Computed values

Calculations on a bilayer of WSSe (Se-W-S from the bottom) on MoSe2 in AbA AcA stacking (atomic planes listed from the bottom, A/B/C for anions, layers strained to share one in-plane unit cell) with LDA (remark: not checked against measurements) yield an energy relative to AbA BaB stacking of 73.22 meV per unit cell, an interlayer spacing between the facing atomic planes of 3.767 Å and an electrostatic potential step (vacuum above minus below) of -670.1 mV. Calculations on a bilayer of MoSSe (S-Mo-Se from the bottom) on MoSe2 midway between AbA BaB and AbA CbC stacking (atomic planes listed from the bottom, A/B/C for anions, layers strained to share one in-plane unit cell) with HSE06-D3(BJ) on r2SCAN+rVV10 geometries (remark: not checked against measurements; sensitive to the layer spacing, which this method didn't relax) yield an energy relative to AbA BaB stacking of 31.30 meV per unit cell. Calculations on a bilayer of WSSe (S-W-Se from the bottom) on WSSe (Se-W-S from the bottom) midway between AbA BaB and AbA CbC stacking (bottom-up stacking notation, uppercase anions) with rev-vdW-DF2 (remark: not checked against measurements; sensitive to the choice of valence shells) yield an energy relative to AbA BaB stacking of 19.71 meV per unit cell and an interlayer spacing between the facing atomic planes of 3.150 Å. With LDA, we obtain for a bilayer of MoSSe (S-Mo-Se from the bottom) in AbA CbC stacking (bottom-up stacking notation, uppercase anions) (remark: not checked against measurements) an energy relative to AbA BaB stacking of 30.00 meV per unit cell, an interlayer spacing between the facing atomic planes of 3.086 Å, an electrostatic potential step (vacuum above minus below) of 1296.1 mV, an interlayer shear mode of rigid layers of 14.5 cm-1 and an interlayer breathing mode of rigid layers of 28.2 cm-1. Calculations on a bilayer of WSSe (S-W-Se from the bottom) on MoSSe (S-Mo-Se from the bottom) in AbA AcA stacking (atomic planes listed from the bottom, A/B/C for anions, layers strained to share one in-plane unit cell) with LDA (remark: not checked against measurements) yield an energy relative to AbA BaB stacking of 69.79 meV per unit cell, an interlayer spacing between the facing atomic planes of 3.682 Å and an electrostatic potential step (vacuum above minus below) of 1377.2 mV. With RPA@PBEsol on r2SCAN+rVV10 geometries, we obtain for an antiparallel bilayer of MoS2 midway between AbA BaB and AbA CbC stacking (sites lettered from the bottom, anions in capitals) (remark: not checked against measurements; sensitive to the layer spacing, which this method didn't relax) an energy relative to AbA BaB stacking of 18.56 meV per unit cell. Calculations on an H-type MoS2/WS2 heterobilayer with AbA/CbC stacking (bottom/top) (atomic planes listed from the bottom, A/B/C for anions, layers strained to share one in-plane unit cell) with optB86b-vdW (remark: not checked against measurements; sensitive to the choice of valence shells) yield an energy relative to AbA BaB stacking of 16.67 meV per unit cell and an interlayer spacing between the facing atomic planes of 3.133 Å. Calculations on an antiparallel bilayer of H-MoTe2 in AbA AcA stacking (bottom-up stacking notation, uppercase anions) with LDA (remark: not checked against measurements) yield an energy relative to AbA BaB stacking of 105.84 meV per unit cell and an interlayer spacing between the facing atomic planes of 4.150 Å. Calculations on a bilayer of H-MoSTe (Te-Mo-S from the bottom) on MoSe2 with its upper layer shifted 7/12 of the cell's long diagonal from AbA AcA stacking (sites lettered from the bottom, anions in capitals, strained to a common lattice, AbA BaB is at 1/3) with r2SCAN+rVV10 (remark: not checked against measurements) yield an energy relative to AbA BaB stacking of 32.97 meV per unit cell, an interlayer spacing between the facing atomic planes of 3.624 Å and an electrostatic potential step (vacuum above minus below) of -1387.3 mV. Calculations on the H-MoSTe-on-WSe2 bilayer (AbA CbC, upper layer S-Mo-Te from the interface outward) (atomic planes listed from the bottom, A/B/C for anions, layers strained to share one in-plane unit cell) with LDA (remark: not checked against measurements) yield an energy relative to AbA BaB stacking of 17.03 meV per unit cell, an interlayer spacing between the facing atomic planes of 2.956 Å, an electrostatic potential step (vacuum above minus below) of 1238.9 mV, an interlayer shear mode of rigid layers of 15.7 cm-1 and an interlayer breathing mode of rigid layers of 25.5 cm-1.